[DFT-PBEsol] Mg4PdPtH8 (Cmmm) (remark: doubtful: it relaxed to a cell whose proportions differ from the given one's by over 8%): DOS within ~0.4 eV of E_F = 0.103 states/eV per atom, mixing energy relative to Mg2PdH4 and Mg2PtH4 in the I4/mmm structure = -1.056 meV atom⁻¹